PET-OMAD-S (machine-learned potential) predicts that orthorhombic In₃SbSeS (space group Cmcm) has an atomic volume of 24.6 Å³/atom.
PET-MAD-S 1.6 (machine-learned potential) gives orthorhombic magnesium silicon diphosphide (space group Pna2₁) (remark: without LO-TO splitting) a top zone-centre optical mode of 488 cm⁻¹.
GW (G0W0@PBEsol) gives orthorhombic YNaSSe (space group Cmmm) a calculated direct gap Eg,dir of 2.950 eV.
MACE-MPA-0 (machine-learned potential) predicts that Co3InAl2 (space group P4/mmm) has a lowest q = 0 optical phonon frequency ν_opt (minus sign if imaginary) of 113.9 cm⁻¹.
r2SCAN meta-GGA gives rhombohedral CdGeIn₄O₈ (space group R3m) a low-frequency dielectric constant of 18.6.
r2SCAN-L predicts that monoclinic Sr₄GeTeI₂ (space group P2/m) (uniaxial strain ∥ [100]: -3%) has an atomic volume of 37.9 Å³/atom.
r2SCAN+rVV10 predicts that tetragonal NiAgSn (space group I4/mmm) has a mean density of states in a window of roughly ±0.2 eV centred on EF of 0.623 states/eV per atom.
PBEsol+D3(BJ) gives orthorhombic Al₂PSb (space group Pmc2₁) a formation energy of -0.23 eV per atom.
HSE12s predicts that Au2MgZnAs2 (space group P-4m2) has a lowest q = 0 optical phonon frequency ν_opt (minus sign if imaginary) of -43.80 cm⁻¹.
HSE03 gives hexagonal BaGaBO₃F₂ (space group P6₃/m) a calculated direct gap Eg,dir of 7.309 eV.
PBEsol+SOC gives rhombohedral PtAu (space group R-3m) (constrained to the PtPd lattice) a mean density of states in a window of roughly ±0.2 eV centred on EF of 0.529 states/eV per atom and an average electron speed at the Fermi level of 6.290 10⁵ m/s.
r2SCAN meta-GGA gives orthorhombic Sc₃Ru₂Cu (space group Cmmm) an atomic volume of 16.5 Å³/atom.
vdW-DF3-opt1 predicts that tetragonal PtZnF₄ (space group I-4) has a formation energy of -1.58 eV per atom.
r2SCAN meta-GGA predicts that trigonal Sn₃SeTe₂ (space group P3m1) (remark: without LO-TO splitting) has a top zone-centre optical mode of 147 cm⁻¹.
PET-OMat-S (machine-learned potential) gives rhombohedral PdAl₄Si (space group R-3m) a formation energy of -0.31 eV per atom.
MACE-MPA-0 (machine-learned potential) gives tetragonal LiSbAs₂ (space group I-42d) an incompressibility of 37 GPa.